{"formula": "orthorhombic Ba-Pt-Au-Al compound Ba₂PtAuAl₄", "sg": "Amm2", "xc": "r2SCAN meta-GGA", "bandwidth of hyperbolic dispersion [eV]": 0.00, "mean imaginary dielectric constant ε₂ due to interband transitions at wavelengths of 800 to 2500 nm": 28}
{"formula": "monoclinic C₁₂H₁₉N₃O₄", "sg": "Pc", "xc": "r²SCAN+rVV10", "number of 2p electrons per carbon atom in filled states": 2.8, "band center ε_2p − E_VBM of occupied C states [eV]": -5.36, "number of 1s electrons per hydrogen atom in filled states": 0.6, "band center ε_1s − E_VBM of occupied H states [eV]": -6.04, "number of 2p electrons per oxygen atom in filled states": 4.6, "band center ε_2p − E_VBM of occupied O states [eV]": -3.71}